Rb$_{2}$NbCl$_{5}$F in I4mm / r2SCAN+rVV10 / E$_{hull}$ 7 meV atom⁻¹ / atomization energy per atom 3.99 eV atom⁻¹ / density ρ 3.18 g/cc
Sr$_{2}$Pt$_{4}$CuSn$_{3}$ in P$\bar{4}$m2 / DFT (r2SCAN) / shortest Pt–Sn bond length 2.63 angstrom / shortest Pt–Cu bond length 2.64 angstrom / shortest Sr–Pt bond length 3.45 angstrom
C8H8Ag2N4O5S in P-1 / r2SCAN+rVV10 / E$_{hull}$ 308 meV atom⁻¹ / atomization energy per atom 4.68 eV atom⁻¹ / density ρ 2.92 g/cc
CuGe$_{2}$Se$_{4}$ in P$\bar{4}$2m / r2SCAN+rVV10 / reflectivity (450 nm) 26 % / reflectivity (550 nm) 26 % / reflectivity (633 nm) 26 % / reflectivity (650 nm) 26 %